According to LDA, Rh2Au3 (I4/mmm) has a magnetization M of 0.1 μ_B/atom. According to AM05, monoclinic manganese ruthenium phosphide MnRuP₄ (P2/m) has a magnetization M of 0.2 μ_B/atom. According to PBEsol+SOC, PtPdCo2Ni2 (Imm2) has a magnetization M of 0.9 μ_B/atom. At the LDA level, tetragonal silver cobalt selenide AgCoSe₂ (I4̄2d) shows a magnetization M of 0.0 μ_B/atom. At the PBEsol level, monoclinic V₄S₃O₃ (C2) shows a magnetization M of 0.8 μ_B/atom. According to PBEsol+SOC, tetragonal La₂SmO₄Br (P4/mmm) has a magnetization M of 0.6 μ_B/atom. At the HSE06 level, monoclinic lithium cadmium titanium carbide Li₂CdTi₆C₃ (Cm) shows a magnetization M of 0.1 μ_B/atom. According to r2SCAN+rVV10, monoclinic GaMnP₂O₈ (C2) has a magnetization M of 0.3 μ_B/atom. According to HSE06, ZnMnF6 (R-3) (on the lattice of ZnIrF6) has a magnetization M of 0.4 μ_B/atom. As measured, unstrained ZnMnF6 (LiSbF6 type, R-3) has a saturation moment per atom of 0.359 μB (4.2 K, magnetization vs 1/H). According to HSE06, tetragonal titanium niobium oxide TiNbO₄ (I4̄m2) (+1% uniaxial strain along [001]) has a magnetization M of 0.1 μ_B/atom. According to r²SCAN, rhombohedral Zr-V-Al compound Zr₂VAl₃ (R3̄m) (+1.2% uniaxial strain along [0001]) has a magnetization M of 0.2 μ_B/atom. According to LDA, monoclinic Mn-W compound Mn₂W (C2/m) has a magnetization M of 0.7 μ_B/atom. According to PBEsol+SOC, hexagonal Mn-Nb-Al compound MnNbAl (P6₃/mmc) (on the lattice of TiNbAl) has a magnetization M of 0.8 μ_B/atom. According to PBEsol, monoclinic VZrSi₂O₇ (C2) has a magnetization M of 0.3 μ_B/atom. At the OFR2 level, Zr2FeRh (Cmmm) shows a magnetization M of 0.2 μ_B/atom. At the rVV10 level, tetragonal iron cobalt nickel nitride FeCo₂NiN (P4/mmm) (on the lattice of FeCo2PdN) shows a magnetization M of 1.2 μ_B/atom.